Task: estimate the HSE06 result for Co3Au3Sn2 [Pm].
Answer: calculated E_gap 0.00 eV

Task: estimate the r²SCAN result for indium mercury sulfide (In₄HgS₃) [P2/c, no. 13].
Answer: E_form -0.43 eV per atom

Task: estimate the r²SCAN result for Nb2V2Pt [Pm] (Pm order with 55% unlike pairs).
Answer: E_form -0.20 eV per atom

Task: estimate the GGA-PBEsol result for ε-TaN [P-62m, no. 189].
Answer: E_form -1.37 eV per atom
As measured, TaN (hexagonal) has a formation enthalpy of -252.5 kJ/mol.